r2SCAN gives Na2Ti5Se8 (C2/m) a formation energy from the elements of -1.33 eV/atom.

Measurements on TiAl3 (I4/mmm) find a formation enthalpy of -34 kcal/mol. r2SCAN gives D022 TiAl3 a formation energy from the elements of -0.43 eV/atom.

r2SCAN+rVV10 gives MgAuInSe2 (#156) a formation energy from the elements of -0.64 eV/atom.

r2SCAN predicts that YPO4 (#62) has a formation energy from the elements of -3.19 eV/atom.